rev-vdW-DF2 gives the band of the Si-O stretch of OH bonded to Si (mixed with the bend of OH bonded to Si; motion of the slab's own bonds; the higher in wavenumber of 2 such; one mode per cell) at the reacting site after the step O-H* + O-HfCl3* → (O)2HfCl2* + HCl (earlier: HfCl4 binds at O-H and loses Cl as HCl) on amorphous SiO2 slab bearing 4.1 OH per square nanometer of surface (1.5 nm² supercell) (remark: not checked against measurements; one small patch, and a learned potential made the glass; the product may have lower forms) an infrared intensity per cell for polarization perpendicular to the surface of 46 km/mol.

harmonic transition-state theory on rev-vdW-DF2 predicts that CCHCHCHCO* → CHCHCHC* + CO* on Rh(111) (remark: this method missed its lab check on barriers) has a log10 of the forward rate constant in s⁻¹ at 200 °C of 6.7, a log10 of the forward rate constant in s⁻¹ at 300 °C of 8.0, a log10 of the forward rate constant in s⁻¹ at 400 °C of 8.8 and a log10 of the reverse rate constant in s⁻¹ at 300 °C, per site at unit coverages of 0.5.

ωB97M(2) with measured sublimation enthalpies predicts that the reaction Ru(dmbd)(CO)3(g) + 6 NH3(g) → Ru(s) + 6 HCN(g) + 3 CO(g) + 11 H2(g) (dmbd: 2,3-dimethylbutadiene) (remark: the same calculation in ωB97M-V missed its lab check) has a heat of reaction at 298 K (ΔH) of 13.20 eV.

rev-vdW-DF2 on r2SCAN+rVV10 geometries predicts that Rh single atom + V_S(top) + V_S(bottom), nearest pair, in free-standing 1T-SnS2 monolayer (remark: not checked against measurements) has an out-of-plane migration barrier through the layer from the landing site of 2.01 eV.

r2SCAN+rVV10//rev-vdW-DF2 gives the reaction Mo(CH3)Cp2Cl* + H* → MoCp2Cl* + CH4* on Mo(110) (remark: the same calculation in rev-vdW-DF2 missed its lab check; the barrier may be far too high, as the path may not begin at the reactant's lowest pose) an activation energy Ea (reference: reactants adsorbed separately) of 2.38 eV.

r2SCAN+rVV10//rev-vdW-DF2 gives WHCp2 adsorbed on W(110) (remark: the same calculation in rev-vdW-DF2 missed its lab check) a formation energy E_f with respect to solid tungsten and gaseous CH4 and H2 of 8.69 eV.

scalar-relativistic Hartree-Fock predicts that an isolated pair of neutral Tc and Pt atoms (lowest electronic state found, relative to the separate atoms) (remark: not checked against measurements) has an interaction energy at a separation of 0.9 Å of 413.2 eV and an interaction energy at a separation of 1 Å of 250.3 eV.

PBEsol on r2SCAN geometries gives a neutral nitrogen vacancy (VN) in cubic ZrN (zirconium mononitride) in No. 225 (rich limits from the elemental reference phases or the onset of spontaneous vacancy formation, neglecting secondary compound phases) (remark: not checked against measurements) a Zr-rich formation energy of 0.00 eV and a N-rich formation energy of 2.97 eV.

PBE0-D3(BJ)/SMD//B3LYP-D4 predicts that the aqueous cleavage of the Ge-O bond of Ge(OH)3-OGe(OH)3 (a cluster model of GeO2) by H2PO4⁻ (3 further explicit waters, etchant at 1 mol/L, an alternative to the lowest path found, associative path) (remark: this method missed its lab check) has a free energy of activation ΔG_act (25 °C, max. rise from reactants or any prior minimum) of 47.2 kJ/mol.

HSE06 predicts that Sn-substitutional Si in freestanding ML 1T-SnS2 (remark: the defect holds the carrier little better than the perfect sheet does; one charge is never the lowest in HSE06 (negative U); such values missed their lab check) has a charge-state transition level (+1/0) referenced to the VBM of -0.06 eV, a charge-state transition level (+1/0) under the CBM of 2.58 eV and a (+1/0) charge transition level relative to the vacuum level of -7.50 eV.

PBEsol on HSE06 geometries predicts that a zinc-on-silicon substitution (ZnSi) in sinoite (disilicon dinitride oxide) (charge -1, spin 1/2, about C1 symmetry, nucleus: Si with 1 O at 1.62 Å and 3 N at 1.71 to 1.73 Å, 1.73 Å from the atom with the most spin, the lower in isotropic coupling's size of 2 such) has an atomic spin population (Voronoi partitioning) of 0.005 electrons.

LAK on r2SCAN geometries predicts that an O atom (bonded to 4 In; 2.84 Å from the defect) at interstitial H (charge +1; as a hydroxyl; nearest metals In at 2.6 Å, In at 2.7 Å, In at 2.7 Å, In at 2.8 Å and In at 3.0 Å) in amorphous In-Zn oxide (In:Zn = 5:1) (remark: such values missed their lab check; a learned potential made the glass) has a ¹⁷O QCC (C_Q) of -1.88 MHz.

r2SCAN predicts that hexagonal AlN (aluminum nitride) in No. 186 (wurtzite, (0001)[1-100] shear under constant 2 GPa hydrostatic tension, other stress components relaxed, stress and strain relative to the hydrostatic state) has a d_min(Al–N) at peak stress (neighbor pairs of the unstrained lattice) of 1.86 angstrom and a length of the longest original Al–N bond at the stress maximum of 1.99 angstrom.

PBEsol gives polar orthorhombic (Pca21) HfO2 with Si on 6.25% of the cation sites ((001) film at 0% biaxial strain, one quasi-random Hf30Si2O64 cell, uniform polarization reversal through the tetragonal structure) (remark: not checked against measurements; the tetragonal structure is distorted) an activation barrier for ferroelectric switching of 38.7 meV per formula unit, an E_reversed − E_initial (dopants fixed in place) of 16.1 meV per formula unit and a half the switched polarization along c of 42.5 μC/cm2.

LAK on r2SCAN geometries predicts that an O atom (neighbours In at 2.07 Å (which has 4 O), In at 2.22 Å (5 O), In at 2.25 Å (6 O), In at 2.35 Å (6 O); 2.72 Å from the defect) at an O vacancy (charge +1; the missing O was bonded to 3 In; nearest metals In at 2.1 Å, In at 2.1 Å, In at 2.1 Å, Ga at 3.5 Å and In at 3.8 Å) in non-crystalline In–Ga–Zn oxide with [In]:[Ga]:[Zn] = 3:1:1 (remark: not checked against measurements; a learned potential made the glass; this form is never the stable one in HSE06) has a ¹⁷O Fermi contact term of -65.7 MHz, a ¹⁷O hyperfine principal value (smallest in magnitude) of -51.1 MHz, a principal ¹⁷O HFCC (middle in magnitude) of -51.9 MHz and a principal ¹⁷O hyperfine coupling constant of largest magnitude of -94.0 MHz.

one-shot HSE06 on r2SCAN+rVV10 orbitals and geometries gives a free-standing (111) film of 2 cation layers cut from polar orthorhombic (Pca21) HfO2 (polar axis c, with 4 H2O taken up on each face and 1 × (H⁺ taken off on the positive face and H⁺ added on the negative face) per 45 Å² cell) (remark: not checked against measurements; some molecules are loosely bound and turn easily; sensitive to the arrangement of H) a change in ionization potential relative to the bare film (from the bulk VBM, averaged over both surfaces) of -1.71 eV.